{"formula": "4H-silicon carbide", "sg": "P6₃mc", "case": "Mg–Mg complex (Mg_Si–Mg_Si), lowest-energy configuration for each charge state", "xc": "DFT-r2SCAN", "remark": "the spin is unsure; not checked against measurements", "relaxation volume in charge state +1 with the Fermi level at the valence band maximum [Å³]": 14.9, "relaxation volume of the defect with charge +1, electron chemical potential at the CBM [Å³]": 15.2, "dΔE_f/dε for (001) in-plane biaxial strain (positive in tension), q = +1, ε_F = 0 at the VBM [meV/%]": -404, "rate of change of the formation energy with uniaxial-stress tensile strain along [100], q = +1, Fermi energy at the valence band edge, lowest value over orientations [meV/%]": -164, "strain coefficient of the formation energy (tension positive) for uniaxial loading along [100] with free lateral relaxation, most positive over orientations, charge +1, Fermi level at E_V [meV/%]": -156}
{"formula": "α-quartz SiO2", "sg": "P3221", "case": "Ga on Si's site next to interstitial Li, in its lowest form at each charge", "xc": "DFT-HSE06", "remark": "not checked against measurements", "relaxation volume ΔV_rel of the 0 charge state [Å³]": 16.2, "biaxial strain coefficient of the formation energy, (001) plane, tensile strain positive, charge state q = 0 [meV/%]": -79, "dE_f/dε for uniaxial stress ∥ [100] (ε > 0 in tension, q = 0, min. over orientations) [meV/%]": -50, "rate of change of the formation energy with uniaxial-stress tensile strain along [100], q = 0, highest value over orientations [meV/%]": -14}
{"formula": "TaSi2", "sg": "P6222", "case": "interstitial H next to a vacancy of Ta", "xc": "DFT-r2SCAN", "relaxation volume in a 243-site supercell [Å³]": -2.5, "shortest defect–Si distance [Å]": 1.77, "H defect to vacant-site-center distance [Å]": 1.69, "Q_Bader(H), defect atom [e]": -0.55}
{"formula": "cubic yttria", "sg": "Ia3̄", "case": "Hf–N complex (Hf_Y–N_O), lowest-energy configuration for each charge state", "xc": "DD-r2SCAN", "remark": "not checked against measurements", "relaxation volume in charge state +1 with the Fermi level at the valence band maximum [Å³]": -5.1, "relaxation volume of the defect with charge +1, electron chemical potential at the CBM [Å³]": -0.4}
{"formula": "m-hafnia", "case": "In–S complex (In_Hf–S_O), lowest-energy configuration for each charge state", "xc": "DFT-r2SCAN", "remark": "not checked against measurements", "relaxation volume in charge state +3 with the Fermi level at the valence band maximum [Å³]": 13.6, "relaxation volume of the defect with charge +3, electron chemical potential at the CBM [Å³]": 16.2, "dΔE_f/dε for (001) in-plane biaxial strain (positive in tension), q = +3, ε_F = 0 at the VBM [meV/%]": -151, "dE_f/dε (uniaxial stress ∥ [100], tensile ε > 0, q = +3, E_F = E_VBM) [meV/%]": 36}
{"formula": "α-Al2O3", "sg": "R-3c", "case": "C on O's site next to Y on Al's site, in its lowest form at each charge", "xc": "DFT-r2SCAN", "remark": "not checked against measurements", "relaxation volume ΔV_rel of the 0 charge state [Å³]": 18.2}
{"formula": "periclase (magnesium oxide)", "case": "Na–Ti complex (Na_Mg–Ti_Mg), lowest-energy configuration for each charge state", "xc": "DFT-HSE06", "remark": "not checked against measurements", "relaxation volume in charge state +1 with the Fermi level at the valence band maximum [Å³]": 5.4, "relaxation volume of the defect with charge +1, electron chemical potential at the CBM [Å³]": 15.8, "lowest (most negative or least positive) strain derivative of the formation energy among defect orientations, (001) biaxial tension, charge state +1, Fermi level at the valence band maximum [meV/%]": -82, "maximum dE_f/dε over defect orientations for biaxial tensile strain in the (001) plane, q = +1, E_F at the VBM [meV/%]": -68, "rate of change of the formation energy with uniaxial-stress tensile strain along [110], q = +1, Fermi energy at the valence band edge, lowest value over orientations [meV/%]": -44, "strain coefficient of the formation energy (tension positive) for uniaxial loading along [110] with free lateral relaxation, most positive over orientations, charge +1, Fermi level at E_V [meV/%]": -21}
{"formula": "β-gallium(III) oxide", "case": "F–Zn complex (F_O–Zn_Ga), lowest-energy configuration for each charge state", "xc": "DFT-HSE06", "remark": "not checked against measurements", "relaxation volume in charge state +1 with the Fermi level at the valence band maximum [Å³]": 4.9, "relaxation volume of the defect with charge +1, electron chemical potential at the CBM [Å³]": 12.3}
{"formula": "bixbyite In2O3", "sg": "Ia-3", "case": "Zn on In's site next to interstitial F, in its lowest form at each charge", "xc": "DFT-HSE06", "remark": "the pair may not be bound; not checked against measurements", "relaxation volume in charge state -2 with the Fermi level at the valence band maximum [Å³]": 4.5, "relaxation volume of the defect with charge -2, electron chemical potential at the CBM [Å³]": -7.3, "lowest (most negative or least positive) strain derivative of the formation energy among defect orientations, (001) biaxial tension, charge state -2, Fermi level at the valence band maximum [meV/%]": -55, "maximum dE_f/dε over defect orientations for biaxial tensile strain in the (001) plane, q = -2, E_F at the VBM [meV/%]": -43, "rate of change of the formation energy with uniaxial-stress tensile strain along [110], q = -2, Fermi energy at the valence band edge, lowest value over orientations [meV/%]": -40, "strain coefficient of the formation energy (tension positive) for uniaxial loading along [110] with free lateral relaxation, most positive over orientations, charge -2, Fermi level at E_V [meV/%]": 11}
{"formula": "diamond cubic silicon", "sg": "Fd3̄m", "case": "Bi–Ga complex (Bi_Si–Ga_Si), lowest-energy configuration for each charge state", "xc": "DD-r2SCAN", "relaxation volume ΔV_rel of the 0 charge state [Å³]": 17.7, "biaxial strain coefficient of the formation energy, (001) plane, tensile strain positive, charge state q = 0 [meV/%]": -138, "dE_f/dε for uniaxial stress ∥ [110] (ε > 0 in tension, q = 0, min. over orientations) [meV/%]": -66, "rate of change of the formation energy with uniaxial-stress tensile strain along [110], q = 0, highest value over orientations [meV/%]": -63}
{"formula": "fluorite calcium fluoride", "case": "Cl at an interstitial site, in the lowest-lying minimum on its diffusion path", "xc": "DFT-HSE06", "remark": "not checked against measurements", "relaxation volume in charge state +1 with the Fermi level at the valence band maximum [Å³]": 27.8, "relaxation volume of the defect with charge +1, electron chemical potential at the CBM [Å³]": 40.0}